r²SCAN gives Au6Zn8Ga (space group R-3, no. 148) a cell length a of 7.435 Å, a c-axis length of 16.20 Å, a D_calc of 11.40 g/cc, a mean distance to the closest neighbouring atom of 2.570 Å and a closest atom–atom distance of 2.554 Å. r²SCAN predicts that the (100) surface of FePdNi4 (space group C2/m) (3.8 Å film) has a near-Fermi-level density of states (DOS, window half-width ≈ 0.2 eV) of 0.715 states/eV per atom, a spin polarization near the Fermi level of -63.08 % and a largest single-site spin moment (m_max) of 3.157 Bohr magnetons. N12-SX predicts that the (001) surface of IrSb2 (space group P21/c) (9.1 Å film) (remark: doubtful) has a work function φ of 4.45 eV. HSE12s gives the (100) facet of Hf2RuSi2 (space group P4/mbm, no. 127) (film thickness 18.8 Å) a calculated VBM–CBM gap of 0.00 eV. r²SCAN predicts that a neutral P vacancy (site 2 of 2) in In8N3P2As3 (space group Pm) (32-atom cell) (remark: doubtful: the moment doesn't fit the electron count, so bands are partly filled on this k-mesh) has a total magnetization of the cell of 0.664 Bohr magnetons and a largest single-site spin moment (m_max) of 0.038 Bohr magnetons. r²SCAN gives the (110) facet of TiCrIrZn (space group F-43m, no. 216) (film thickness 8.5 Å) (remark: doubtful) a net magnetic moment μ of 0.77 μB/atom. r²SCAN gives Rh2PdSn (space group I4/mmm, no. 139) a cell length a of 4.110 Å and a c-axis length of 7.326 Å. LDA gives the (11-20) surface of Mn2IrN (space group P-6m2) (4.0 Å film) a calculated VBM–CBM gap of 0.00 eV. HSE06 gives Sc4Rh2Ga (space group R-3m, no. 166) a calculated VBM–CBM gap of 0.00 eV. MS1 predicts that Pd8GaGe2 (space group Immm, no. 71) (remark: doubtful: it includes the strain energy of another functional's geometry) has a formation energy from the elements of -0.53 eV atom⁻¹. MACE-MPA-0 (machine-learned potential) gives BaAlAsPO8 (space group P3m1, no. 156) an elastic-constant Debye temperature T_D of 421.5 K. MACE-MPA-0 (machine-learned potential) predicts that Rb2In2As2O (space group C2/m, no. 12) has a bulk modulus of 25 GPa. Measurements on ZrO2 (phase not stated) find an electron affinity of 2.07 eV. GGA-PBEsol predicts that the (110) surface of monoclinic ZrO2 (space group P21/c) (3.6 Å film) has an EA of 2.71 eV. HISS predicts that the (110) facet of Ga2GeTe (space group I-42d, no. 122) (film thickness 8.4 Å) has an ionization potential of 5.17 eV. r²SCAN predicts that HfZr2PdNiCuAl3 (space group Pm, no. 6) has a Zr–neighbour distance averaged over the 11 closest atoms of 2.935 Å and a Hf–neighbour distance averaged over the 11 closest atoms of 2.925 Å. BEEF-vdW gives the (11-20) facet of Tl2MnSnCl6 (space group R-3, no. 148) (film thickness 14.8 Å) (remark: not the ground state) an EA of 3.91 eV.